Simulation summary

r²SCAN predicts that W₂NbAl₆O₉ (space group P3̄, #147) (spin-unpolarized) has a B_0 of 238 GPa. r²SCAN gives Cu₃Mn₂BaGeAs₂ (space group P4mm, #99) a B_0 of 66 GPa. PBEsol predicts that Nb₃SrNaTe₃O₁₈ (space group P3̄m1, #164) has a B_0 of 97 GPa. r²SCAN gives Cr₃CoTe₆ (space group P3̄1c, #163) a B_0 of 59 GPa. r²SCAN gives CdMn₃N (space group Pm3̄m, #221) a B_0 of 125 GPa. r²SCAN gives Cd3InCr8AsS15 (space group Pm) a B_0 of 88 GPa. r²SCAN gives TiCoPd2 (space group P4/mmm) a B_0 of 186 GPa. r²SCAN+U gives MnSeO3 (space group Pnma) a B_0 of 88 GPa. r²SCAN predicts that ScYO₃ (space group R3̄, #148) has a B_0 of 165 GPa. r²SCAN+U gives Tc₃AlCu₃YO₁₂ (space group R3̄, #148) a B_0 of 231 GPa. r²SCAN predicts that Tm₂S₃ (space group Pnma, #62) has a B_0 of 89 GPa. r²SCAN gives Lu2Zr2O7 (space group Amm2) a B_0 of 196 GPa. r²SCAN predicts that ReZrSi (space group P6̄2m, #189) has a B_0 of 221 GPa. r²SCAN gives Ba₂LiBrO₆ (space group Fm3̄m, #225) a B_0 of 91 GPa. r²SCAN predicts that Pd₄Zr₃As₄ (space group Pm, #6) has a B_0 of 134 GPa. r²SCAN gives MoLa₂O₅ (space group Pnma, #62) a B_0 of 110 GPa.